Calculated properties

We ran isotropic Eliashberg theory in PBEsol on Ho<sub>2</sub>CBi [P6<sub>3</sub>/mmc, hexagonal] and found that its superconducting temperature by isotropic Eliashberg theory is 0.6 K.
When LaRhGe2 [Cmcm] is calculated with isotropic Eliashberg theory in PBEsol, the superconducting temperature by isotropic Eliashberg theory is 1.5 K.
When LiY2MgRh8 [P-4m2] is calculated with isotropic Eliashberg theory in PBEsol, the superconducting temperature by isotropic Eliashberg theory is 7.7 K.
We ran isotropic Eliashberg theory in PBEsol on PbPt<sub>3</sub>P [P4mm, tetragonal] and found that its superconducting temperature by isotropic Eliashberg theory is 5.7 K.